DFT results

According to DFT (r2SCAN), the O$_{\mathrm{i}}$-Sn$_{\mathrm{Hf}}$ associate in m-hafnium(IV) oxide (charge -2) has a Bader partial charge q on one hafnium atom lying 3.7 Å from the defect center of 2.65 e, a net Bader charge of one oxygen atom located 3.7 Å from the center of the defect, for the lower-valued of 2 kinds of site there of -1.35 e, a q$_{Bader}$(O) for one atom 3.7 Å from the defect center (higher of 2 distinct values at this distance) of -1.28 e and a Bader partial charge q on one oxygen atom lying 4.2 Å from the defect center of -1.35 e.
At the LAK level, Sn$_5$Ba (P6/mmm) (r2SCAN structure) shows a specific Sharvin conductance, (0001) plane of 0.277 ×10¹⁵ S/m², a specific Sharvin conductance, (10$\bar{1}$0) plane of 0.677 ×10¹⁵ S/m², a specific Sharvin conductance, (11$\bar{2}$0) plane of 0.688 ×10¹⁵ S/m² and a specific Sharvin conductance, (10$\bar{1}$1) plane of 0.599 ×10¹⁵ S/m².
At the r2SCAN+rVV10 level, magnesium and hafnium co-doped GaN, rocksalt phase, at 8.33% and 8.33% of the cation sites, respectively (stress-free, one quasi-random Ga40Mg4Hf4N48 cell) (remark: this method missed its lab check) shows an energy referenced to the wurtzite polymorph of 622.6 meV per formula unit.
At the optB88-vdW//rev-vdW-DF2 level, the elementary step cyclo[C(CH(CH$_2$)$_2$)CCHC(CH$_3$)(O)CCH]* + O* -> cyclo[C(CH(CH)(CH$_2$))CCHC(CH$_3$)(O)CCH]* + OH* on the Ru(10$\bar{1}$5) surface (remark: not checked against measurements) shows a ΔE of reaction with adsorbates at infinite separation of 0.01 eV.
At the DFT (r2SCAN) level, the Rh adatom on Si-terminated MnP-type RhSi(011) (ideal cut, lowest-energy termination) (remark: not checked against measurements; may include the magnetism of the slab's underside; uses lower magnetic states in which it wasn't relaxed) shows an E$_f$^eff at 300 °C (relative to stoichiometric bulk) of 1.41 eV.
According to r2SCAN+rVV10, initially bare Ag(100), after adsorbing 9.0 Br per nm² (1.33 nm² cell) (remark: a rebuilt layer, which a real surface needn't reach) has a pre-modification mean Bader charge, lifted surface Ag bonded to 4 added Br of -0.02 e, a mean Bader charge after the modification, lifted surface Ag bonded to 4 Br of the added atoms of 0.47 e, a mean interatomic distance r(Ag–Ag) in the intact back bonds before the surface is modified, for a lifted surface Ag that goes on to bind 4 added Br of 2.883 Å and a post-modification mean bond distance of intact back bonds to Ag for lifted surface Ag coordinated by 4 added Br of 2.916 Å.
According to transition-state theory on optB88-vdW//r2SCAN+rVV10, tetrakis(dimethylamido)molybdenum adsorbed on a full inhibitor layer of acetylacetone (enol) (bound by Hacac + OH* → C5H7O2* + H2O; 3.6 per nm²) on a-Al$_2$O$_3$ with a surface OH coverage of 7.2 per nm² (1.11 nm² cell) (remark: not checked against measurements; one patch of a glass that a learned potential made; the slab has a lower form; with estimated vibrations) has a log10(k$_{des}$/s⁻¹) for molecular desorption at 150 °C of 9.4, a log10(k$_{des}$/s⁻¹) for molecular desorption at 250 °C of 11.2 and a log10(k$_{des}$/s⁻¹) for molecular desorption at 350 °C of 12.4.
According to harmonic transition-state theory on optB88-vdW//rev-vdW-DF2, the bond-breaking step that turns adsorbed AlCl$_2$ into adsorbed AlCl plus chlorine adatom on Al/Co-terminated CoAl(110) (remark: the same calculation in rev-vdW-DF2 missed its lab check on barriers) has a 200 °C forward rate constant, log10(k/s⁻¹) of 10.4, a 300 °C forward rate constant, log10(k/s⁻¹) of 10.8, a 400 °C forward rate constant, log10(k/s⁻¹) of 11.0 and a log10 of the reverse rate constant in s⁻¹ at 300 °C, per site at unit coverages of 8.7.
At the PBEsol on r2SCAN+rVV10 geometries level, a freestanding anatase-phase (I41/amd) TiO$_2$ nanosheet with (100) faces and 8 cation layers (2×1 cell, with 4 HF taken up on each face per 72 Å² cell) (remark: not checked against measurements) shows a surface energy per unit area (mean of both faces, relative to the crystal and free HF at 0 K) of -0.44 J/m² and a binding energy per adsorbed HF relative to the pristine film (negative for favorable binding) of -1.276 eV.
According to DFT (PBEsol), tetragonal (P42/nmc) HfO2 with Si on 9.38% of the cation sites (stress-free, one quasi-random Hf29Si3O64 cell) (remark: the same calculation in r2SCAN+rVV10 missed its lab check; the tetragonal cell is distorted, and is tetragonal only on average) has an average low-frequency dielectric constant at constant strain of 31.8, a minimum principal value of the static relative permittivity tensor at fixed strain of 18.8, a second-largest principal static permittivity at constant strain of 35.7 and a largest eigenvalue of the static dielectric tensor at fixed strain of 40.7.
At the r2SCAN+rVV10 level, HBr on Ge(100)(2×1) with a single OH and a single H on each dimer, the OH groups aligned on one side of the row (coverage 0.78 per nm², reacted: split into Br (unbound) and H (on O), 1 Br-H bond opened) (remark: not checked against measurements; other products may be lower) shows a reactive adsorption energy relative to the gas-phase molecule (negative = exothermic) of -0.95 eV.
At the B3LYP-D4/C-PCM level, the second transition state in the aqueous cleavage of the Si-O bond of Si(OH)3-OSi(OH)3 (a cluster model of SiO2) by HO2⁻ (keeping its O-O bond) (3 further explicit waters, etchant at 1 mol/L, associative path; at this point: Si-O breaks) shows a Si–O_LG distance (LG: leaving group) of 2.319 Å and a magnitude of the imaginary frequency ν‡ of 181 cm-1.
At the hybrid DFT (HSE06) level, B$_{\mathrm{P}}$ in B3 aluminum monophosphide (charge -2) shows a shortest B–Al distance around B (×4) of 2.06 Å and a B–Al bond-stretching stiffness for each of the 4 Al atoms closest to B of 8.6 eV/Å².
According to r2SCAN on r2SCAN+rVV10 geometries, the reaction Si-N + H2 → Si-H + H-N of one molecule with one Si-N bond in silicon-rich a-SiN:H ([H] = 13 at.%, cell composition Si$_{52}$N$_{56}$H$_{16}$) (at one 1.71 Å bond picked as typical, with the attacked Si bonded to 4 N, and the leaving N to 3 Si at angles of 105° and 117° to the bond) (remark: not checked against measurements; the glass is a bond-switching model) has a pre-reaction complex (PRC) formation energy from the free gas molecule and the empty glass host of 0.05 eV.
According to B3LYP-D4/C-PCM with 12 explicit outer waters, aqueous-phase [InF$_4$(H$_2$O)$_2$]− (octahedral, singlet) has an In–F bond length (avg.) of 2.106 Å, an average In–OH₂ bond length of 2.222 Å, a number of H-bonds donated to outer-shell waters of 4 and a number of solute–outer water hydrogen bonds with the solute as acceptor of 7.
At the scalar-relativistic r2SCAN level, a neutral O atom interacting with a neutral Tl atom in vacuum (lowest electronic state found, the interaction energy over the bare nuclei's repulsion) (remark: not checked against measurements) shows a φ(r = 0.2 Å) of 0.218, a φ(r = 0.25 Å) of 0.169, a φ(r = 0.3 Å) of 0.131, a φ(r = 0.35 Å) of 0.103, a φ(r = 0.4 Å) of 0.0824 and a φ(r = 0.45 Å) of 0.0668.
At the HSE06 on r2SCAN geometries level, an In atom (bonded to 6 O at 2.07 to 2.62 Å) in low-density amorphous InGaZnO$_4$ (4.75 g/cm³) (defect-free, quenched sample 5) (remark: such values missed their lab check, which had only other elements; a learned potential made the glass) shows a nuclear quadrupole interaction constant C_Q(¹¹⁵In) of 377 MHz.
According to rev-vdW-DF2 on r2SCAN+rVV10 geometries, Sn/1H-WSe$_2$ free-standing monolayer with two adjacent top-face Se monovacancies (one Sn atom) (remark: the same calculation in r2SCAN+rVV10 missed its lab check) has an adsorption energy at the most stable site, relative to the isolated atom (positive = bound) of 3.23 eV, a saddle-point energy for permeation relative to the free atom of 1.77 eV, an energy change from an adatom on the pristine sheet to the most stable site of -2.25 eV and a relative energy of the pass-through transition state (zero: adatom on pristine sheet) of 2.75 eV.
According to DFT (PBEsol), a single Ru adatom on one pseudomorphic layer of Pd grown on Cu(111) (remark: not checked against measurements; a lower site may have been missed; the adatom is metastable, as it's lower once it enters or rearranges the surface; it may sink or react before it hops; the adatom is partly embedded, or the surface buckles under it; the added element's arrangement is assumed) has an E$_d$ (hopping, easiest direction) of 0.266 eV and an exchange-mechanism migration barrier of the adatom at the surface of 0.834 eV.
At the r2SCAN+rVV10 level, DMAC (AlMe2Cl) on bare Ta(110) (coverage 0.81 per nm², intact) (remark: at best metastable, as a reacted form is lower in r2SCAN+rVV10) shows a shortest adsorbate–surface Al–Ta distance of 2.78 Å, a shortest adsorbate–surface C–Ta distance of 2.47 Å, a shortest adsorbate–surface Cl–Ta distance of 2.46 Å, a shortest adsorbate–surface H–Ta distance of 2.17 Å, a largest-magnitude change in Al-Cl bond length on adsorption (signed) of 0.289 Å and a largest-magnitude change in Al-C bond length on adsorption (signed) of 0.124 Å.
At the optB88-vdW//rev-vdW-DF2 level, CH$_2$C adspecies on the Si termination of Mo$_5$Si$_3$(110) (remark: the same calculation in rev-vdW-DF2 missed its lab check) shows a formation energy with CH$_4$(g) and H$_2$(g) as reference states of 1.94 eV.
According to B2GP-PLYP-D3(BJ)//ωB97X-D3(BJ), the gas-phase dissociative ionization e⁻ + TeH(OEt) → TeH⁺ + OEt + 2 e⁻ (remark: not checked against measurements; a structure keeps a stray imaginary mode) has a minimum energy thermochemically required for the reaction at 0 K of 11.01 eV.
At the r2SCAN+rVV10//rev-vdW-DF2 level, Ru(CH3NC(CH3)NCH2)(Me-amd) adsorbed on Ru/Si-terminated CsCl-type RuSi(110) (Me-amd: N,N'-dimethylacetamidinate) (remark: the same calculation in rev-vdW-DF2 missed its lab check) shows a ΔE$_f$ [Ru(s), CH$_4$(g), NH$_3$(g), H$_2$(g) reference] of 9.06 eV.
At the DFT (LDA) level, wurtzite Al$_{0.75}$Sc$_{0.25}$N with Si on 8.33% of the cation sites and C on 8.33% of the anion sites (stress-free, one quasi-random Al32Sc12Si4C4N44 cell) shows a c-axis longitudinal speed of sound under open-circuit conditions of 9.12 km/s.
According to HSE06 on r2SCAN geometries, a Zn atom (neighbours O at 1.85, 1.86 and 1.98 Å; nearest metal Zn at 2.89 Å; 4.55 Å from the defect) at an O vacancy (charge +1; the missing O was bonded to 1 Ga and 2 Zn; nearest metals Zn at 1.7 Å, Ga at 1.9 Å, Zn at 2.5 Å, Zn at 3.4 Å and Zn at 3.4 Å) in amorphous gallium-zinc oxide (1:2 Ga:Zn) (remark: a learned potential made the glass; this form is never the stable one in HSE06) has a local s spin magnetization inside the PAW sphere of 0.002 electrons, a l = 1 projected spin population in the atom's PAW augmentation sphere of 0.002 electrons and a d component of the site-projected spin magnetisation (PAW sphere) of 0.001 electrons.
At the DFT (r2SCAN) level, a substitutional nitrogen impurity (N_O) in an amorphous oxide of In and Zn in the atomic ratio 1:1 (at an O site originally bonded to Zn at 1.95 Å, In at 2.05 Å, In at 2.11 Å) (remark: a learned potential made the glass; not checked against measurements, and a related check on crystals missed; a single hole may be bound too weakly; one site in one model) shows a defect correlation energy U_eff of -0.33 eV.
According to r2SCAN+rVV10, the reaction SiHCl(g) + H* → SiH2Cl* (insertion in a surface bond) at a surface C atom on H-covered 4H-SiC(000$\bar{1}$) (0.98 nm² cell) has a R(Si-C) in the transition-state geometry, new bond of 2.26 Å, a R(Si-H) in the transition-state geometry, new bond of 1.52 Å, a TS bond length of the C–H bond that is cleaved of 1.50 Å and a lower bound on the imaginary vibrational wavenumber of the transition state of 1164 cm-1.
At the PBEsol on r2SCAN geometries level, an extra Li atom in amorphous TiN (relaxed from the largest voids, mean over sites) (remark: the same calculation in r2SCAN missed its lab check; a learned potential made the glass; other atoms move most in some hops; the glass settled further at some sites; some hops end in hardly any well; single hops understate the barrier to diffusion) shows a minimum single-hop barrier of 1.06 eV and an E$_{sol}$(TS) of the lowest-barrier hop, ref. bulk Li of 0.37 eV.
At the hybrid DFT (HSE06) level, Sn$_2$Ag$_2$Ba (I4/mmm) (r2SCAN structure) shows a Fermi velocity averaged over the Fermi surface of 9.96 ×10⁵ m/s.
At the r2SCAN-D4/SMD//B3LYP-D4 with no outer waters level, the displacement of H$_2$O from [Co(NH$_3$)$_4$(H$_2$O)$_2$]³⁺ by NH$_3$ to form [Co(NH$_3$)$_5$(H$_2$O)]³⁺ in aqueous solution (remark: the same calculation in ωB97M-V/SMD missed its lab check; the method's mean absolute error on like measurements is 8.8 log units) shows a log10 K$_{assoc}$ at T = 25 °C of 9.0.
According to rev-vdW-DF2, the band of the Si-H stretch of SiH bonded to three Si (3 modes per cell) at the reacting site before the step Si-H* + Si(nPr)Cl3 → Si-Si(nPr)Cl2* + HCl on H/Si(100)-(2×1) at 1 ML coverage (one H on each dimerized Si) (1.2 nm² cell) has a mean length of the bonds involved in the stretch of 1.505 Å.
At the ωB97X-D3(BJ) level, gaseous SnCl2(NMe2)⁻ (singlet, anion of: dichloro(dimethylamido)tin) shows a Hirshfeld partial charge on tin of 0.18 e, a lowest Hirshfeld partial charge on any Cl atom of -0.41 e, a highest net charge on an individual chlorine atom from Hirshfeld population analysis of -0.38 e and a Hirshfeld (stockholder) charge on the dimethylamido moiety of -0.40 e.